Simulation summary

Crystal	Space group	Case	Theory	Result	observed
BiTaO4	Cmmm	-	r²SCAN	calculated Eg 2.11 eV	BiTaO4 (phase not stated): band gap 2.7 eV
L10 NiFe	#123	ε_biax = +3% in the (100) plane	SevenNet-l3i5 (machine-learned potential)	ΔE vs. the undeformed cell 22.90 meV atom⁻¹; mean in-plane normal stress in the tension-positive convention 10.77 GPa	-
rhombohedral Zn2SSe	#160	-	r²SCAN	atomic volume 21.1 Å³ per atom	-
tetragonal Mn3PtNi8	#123	ε_biax = +3.6% in the (001) plane	PBE	density of states within about 0.4 eV of the Fermi energy 1.046 states/eV per atom; spin polarization around the Fermi energy -7.91 %; max. atomic spin moment ms 3.463 μ_B; ΔE vs. the undeformed cell 19.21 meV atom⁻¹; mean in-plane normal stress in the tension-positive convention 6.643 GPa	-